Simulation summary

HSE06-D3(BJ)//r²SCAN+rVV10 gives the etch step Cl2(g) → Cl (on a further Ge) + Cl (on a further Si), with the surface's Si-Ge parted (the first reaction of Cl2 near the Ge-Si back bond of (*Ge)(*Si)(*SiH)GeH) on H-terminated Si0.5Ge0.5(100)-(2×1) with one H per dimer atom (at a site with one Ge that starts bonded to H at 1.54, Si at 2.40, Si at 2.46 and Ge at 2.44 Å, 1.22 nm² cell) (remark: its k-points omit Γ, so the gap may be too wide; one random arrangement of the alloy) a theoretical Eg of the thin slab before reaction, surface states included of 2.07 eV, a vacuum-aligned HOMO level of the starting slab of -5.24 eV, an E_LUMO (slab, before reaction, vs. vacuum) of -3.17 eV, a theoretical electronic band gap of the thin slab in the transition structure, with surface states included of 1.27 eV and a theoretical gap between the highest occupied and lowest unoccupied levels of the thin slab with adsorbed products, including surface states of 2.09 eV.

HSE06-D3(BJ)//r²SCAN+rVV10 gives the etch step (*CH2)SiF3 + HF(g) + H2O(g) → *CH3 + H2O(g) + SiF4(g) (HF breaking the last Si-C back bond, with H2O as the proton's relay) on low-cristobalite SiO2(101) carrying 4.9 single silanol (≡Si–OH) sites per nm² (computational cell spanning 1.63 nm² in the surface plane) a theoretical Eg of the thin slab before reaction, surface states included of 7.75 eV, a vacuum-aligned HOMO level of the starting slab of -9.18 eV, an E_LUMO (slab, before reaction, vs. vacuum) of -1.43 eV, a theoretical electronic band gap of the thin slab in the transition structure, with surface states included of 7.62 eV, a theoretical band gap Eg of the thin slab after reaction (surface states included, any gas-phase product removed) of 7.57 eV and a vacuum-aligned highest occupied level of the product slab, free of gaseous products of -8.84 eV.

HSE06-D3(BJ)//r²SCAN+rVV10 gives the reaction N-SiH2(NH2)* + NH3 → N-SiH(NH2)2* + H2 (co-reactant's ligand exchange; following N-H* + SiH2(NEt2)2 → N-SiH2(NEt2)* + HNEt2 and then N-SiH2(NEt2)* + NH3 → N-SiH2(NH2)* + HNEt2; the grafted Si is bonded to one NH of the surface) on β-Si3N4(0001) with 6.0 NH2 and 6.0 NH per nm² (1.50 nm² cell) a theoretical thin-slab Eg including surface states prior to reaction of 4.18 eV, a vacuum-referenced highest occupied level of the unreacted slab of -4.90 eV, a pre-reaction slab LUMO (vs. vacuum) of -0.73 eV, a theoretical band gap of the thin slab after the reaction step (surface states included, any gas-phase product removed) of 4.26 eV, a vacuum-aligned highest occupied eigenvalue of the slab in the final state without any gas-phase product of -5.02 eV and a vacuum-referenced LUMO level of the slab after the step and desorption of any gaseous product of -0.75 eV.

HSE06-D3(BJ)//r²SCAN+rVV10 gives the etch step *TiF + HF(g) → *TiF-F + H (on 1 O), where F is shared with Ti (HF splitting its H-F bond) on fluorinated anatase TiO2(101) surface with terminal and bridging F densities of 5.2 and 5.2 nm⁻² (at a site with one Ti that starts bonded to O at 1.86, O at 1.93, O at 1.93, O at 1.96, O at 2.00 and F at 1.98 Å, 1.16 nm² cell) a theoretical Eg of the thin slab before reaction, surface states included of 4.07 eV, a vacuum-aligned HOMO level of the starting slab of -10.55 eV, an E_LUMO (slab, before reaction, vs. vacuum) of -6.48 eV and a theoretical electronic band gap of the thin slab in the transition structure, with surface states included of 4.09 eV.

HSE06-D3(BJ)//r²SCAN+rVV10 predicts that a neutral S atom on N's site in bare AlN(11-20) (calculated in a cell of 1.07 square nanometers) (remark: its k-points omit Γ, so the gap may be too wide; the reference has a trapped carrier, so it depends on that one's depth) has a theoretical gap of the thin slab with its surface states (with S in the fifth atomic layer) of 1.09 eV, a highest occupied level of the slab (with S in the fifth atomic layer, relative to vacuum) of -3.38 eV and a lowest unoccupied level of the slab (with S in the fifth atomic layer, relative to vacuum) of -2.29 eV.

r²SCAN+rVV10 gives the reaction O-H* + Al(acac)3 → O-Al(acac)2* + Hacac (first ligand exchange) on hydroxylated α-Al2O3(0001) slab carrying 15.3 bridging OH groups per square nanometre (calculated in a cell of 1.37 square nanometers) a theoretical thin-slab Eg including surface states prior to reaction of 4.96 eV.

HSE06-D3(BJ)//r²SCAN+rVV10 predicts that the etch step (*Si)SiCl3 + H2O(g) → *SiH + SiCl3(OH)(g) (H2O breaking the last Si-Si back bond; once the site has reacted with 2 Cl2) on Cl-Si(100) surface (2×1, 1 Cl on each dimer atom) (computational cell spanning 1.18 nm² in the surface plane) (remark: includes the strain of a crowded layer; its k-points omit Γ, so the gap may be too wide; may include the relief of strain in an etched pit) has a theoretical band gap Eg of the thin slab after reaction (surface states included, any gas-phase product removed) of 2.13 eV, a vacuum-aligned highest occupied level of the product slab, free of gaseous products of -6.54 eV and an E_LUMO − E_vac of the slab (after the step, any gaseous product desorbed) of -4.40 eV.

r²SCAN+rVV10 gives the reaction O-H* + InMe3 → O-InMe2* + CH4 (first ligand exchange) on a-HfO2 slab with a surface OH concentration of 6.7 per nm² (calculated in a cell of 1.19 square nanometers) (remark: one patch of a glass that a learned potential made) a theoretical thin-slab Eg including surface states prior to reaction of 4.26 eV, a theoretical thin-slab band gap with surface states for the activated complex of 4.32 eV and a theoretical band gap of the thin slab after the reaction step (surface states included, any gas-phase product removed) of 4.30 eV.

r²SCAN+rVV10 predicts that the reaction CH3* → CH2* + H* (decomposition of an adsorbed fragment; the group's H moves to a surface C atom that is bonded to its site) at two bonded surface atoms (C-CH3 and bare C) on diamond(110) that is otherwise H-covered (calculated in a cell of 1.07 square nanometers) (remark: its k-points omit Γ, so the gap may be too wide) has a theoretical thin-slab Eg including surface states prior to reaction of 2.34 eV, a theoretical thin-slab band gap with surface states for the activated complex of 1.90 eV and a theoretical gap between the highest occupied and lowest unoccupied levels of the thin slab bearing the adsorbed products (surface states included) of 2.44 eV.

HSE06-D3(BJ)//r²SCAN+rVV10 predicts that the etch step (*Ge)2(*GeBr)GeBr + HCl(g) → (*Ge)2GeBrCl + *GeHBr (HCl breaking the Ge-Ge dimer bond) on Br-Ge(100) surface (2×1, 1 Br on each dimer atom) (computational cell spanning 1.28 nm² in the surface plane) (remark: its k-points omit Γ, so the gap may be too wide) has a theoretical Eg of the thin slab before reaction, surface states included of 1.64 eV, a vacuum-aligned HOMO level of the starting slab of -6.29 eV, an E_LUMO (slab, before reaction, vs. vacuum) of -4.66 eV, a theoretical electronic band gap of the thin slab in the transition structure, with surface states included of 1.36 eV and a theoretical gap between the highest occupied and lowest unoccupied levels of the thin slab with adsorbed products, including surface states of 1.64 eV.

HSE06-D3(BJ)//r²SCAN+rVV10 predicts that the etch step *Ga + *NH + HF(g) + HF(g) → *Ga-F + *NH-H + HF(g) (HF splitting its H-F bond over Ga and NH, with a second HF as the proton's relay) on GaN(10-10), with one F on each top Ga and one H on each top N (0.99 nm² cell) has a theoretical Eg of the thin slab before reaction, surface states included of 3.85 eV, a vacuum-aligned HOMO level of the starting slab of -8.71 eV and an E_LUMO (slab, before reaction, vs. vacuum) of -4.86 eV.

r²SCAN+rVV10 predicts that the reaction Be (adatom) + Ga (top layer) → Be (top layer) + Ga (adatom) (incorporation of an adatom) on bare GaP(110) (calculated in a cell of 1.25 square nanometers) (remark: its k-points omit Γ, so the gap may be too wide) has a theoretical gap of the thin slab with its surface states (with Be as an adatom) of 1.46 eV and a theoretical gap of the thin slab with its surface states (with Be in the top layer, and the Ga atom that it displaced as an adatom nearby) of 1.71 eV.

r²SCAN+rVV10 gives the etch step HF(g) → F (on 1 Zr) + H (on 1 O) (HF splitting its H-F bond, starting over Zr and O) on hydroxylated monoclinic ZrO2(001), with 7.5 bridging OH per nm² (1.07 nm² cell) a theoretical Eg of the thin slab before reaction, surface states included of 4.39 eV and a theoretical gap between the highest occupied and lowest unoccupied levels of the thin slab with adsorbed products, including surface states of 4.36 eV.

HSE06-D3(BJ)//r²SCAN+rVV10 gives the reaction Cl* + H* → HCl(g) (recombinative desorption) at two bonded surface atoms (Al-Cl and N-H) on otherwise clean AlN(11-20) (1.07 nm² cell) (remark: its k-points omit Γ, so the gap may be too wide) a theoretical thin-slab Eg including surface states prior to reaction of 4.35 eV, a vacuum-referenced highest occupied level of the unreacted slab of -6.75 eV, a pre-reaction slab LUMO (vs. vacuum) of -2.40 eV, a theoretical band gap of the thin slab after the reaction step (surface states included, any gas-phase product removed) of 4.75 eV, a vacuum-aligned highest occupied eigenvalue of the slab in the final state without any gas-phase product of -6.55 eV and a vacuum-referenced LUMO level of the slab after the step and desorption of any gaseous product of -1.80 eV.

HSE06-D3(BJ)//r²SCAN+rVV10 predicts that the etch step Br2(g) → 2 Br (each on 1 Ga) (Br2 breaking its Br-Br bond) on bare GaSb(110) (1.58 nm² cell) (remark: its electronic state is in doubt; its k-points omit Γ, so the gap may be too wide) has a theoretical gap between the highest occupied and lowest unoccupied levels of the thin slab with adsorbed products, including surface states of 0.31 eV.